DFT results

[r2SCAN+rVV10] antipolar Pbca ZrO2 (100) slab in vacuum (8 cation layers), indices in the a, b, c = 10.1, 5.3, 5.1 Å setting, adsorbate-free (remark: not checked against measurements): layer-averaged bond length for cation layer 1 (layer 1 outermost, both faces averaged) = 2.088 Å, layer-averaged bond length for cation layer 2 (layer 1 outermost, both faces averaged) = 2.147 Å, layer-averaged bond length for cation layer 3 (layer 1 outermost, both faces averaged) = 2.154 Å, layer-averaged bond length for cation layer 4 (layer 1 outermost, both faces averaged) = 2.151 Å
[r2SCAN+rVV10] unsupported 3-cation-layer (101) slab cleaved from ferroelectric o-HfO2 (Pca21), polar axis: c, adsorbates: none, face labels: as-cut polarization (remark: not checked against measurements; the film left that phase as it relaxed, and what it became depends on the search): layer-averaged bond length for cation layer 1 (layer 1 at the positive polar face) = 2.051 Å, layer-averaged bond length for cation layer 2 (layer 1 at the positive polar face) = 2.081 Å, layer-averaged bond length for cation layer 3 (layer 1 at the positive polar face) = 2.051 Å
[r2SCAN+rVV10] substrate-free Hf0.5Zr0.5O2 film 5 cation layers thick, cut parallel to the (-111) plane of the monoclinic P21/c crystal, Hf/Zr alternating plane by plane, εxx = εyy = +1.5%, unpassivated (remark: not checked against measurements): layer-averaged bond length for cation layer 1 (layer 1 outermost, both faces averaged) = 2.125 Å, layer-averaged bond length for cation layer 2 (layer 1 outermost, both faces averaged) = 2.143 Å, layer-averaged bond length for cation layer 3 (layer 1 outermost, both faces averaged) = 2.142 Å